DFT results

Crystal & Space group & Functional & Result \\
\hline
Sc2SnC & R-3m & r²SCAN & field gradient Vzz (C) 0.47 ×10²¹ V/m²; field gradient's asymmetry (C) 0.00 \\
Pt$_{2}$YBaP$_{2}$ & P-3m1 & r²SCAN & interband ε2 (0.5 eV) 19; interband ε2 (0.75 eV) 19; interband ε2 (1 eV) 26; interband ε2 (1.25 eV) 26; interband ε2 (1.5 eV) 15; interband ε2 (2 eV) 8.9 \\
InNiLa$_{2}$O$_{6}$ & P2$_{1}$/c & r2SCAN+U & electrons per atom (filled shells, In 5s) 0.5; band centre from the valence band top (filled shells, In 5s) -5.70 eV; electrons per atom (filled shells, In 5p) 0.6; band centre from the valence band top (filled shells, In 5p) -3.72 eV; electrons per atom (filled shells, O 2p) 4.9; band centre from the valence band top (filled shells, O 2p) -2.48 eV \\
AgLa$_{2}$S$_{4}$ & P2$_{1}$/c & r2SCAN shifted to the HSE06 gap & onset of direct absorption at 1 per μm 2.86 eV; calculated onset above band gap 0.17 eV; onset of direct absorption at 10 per μm 3.37 eV; direct absorption at 589 nm 0.00 per μm; efficiency of an ideal solar cell 0.5 μm thick by direct absorption 6.0 % \\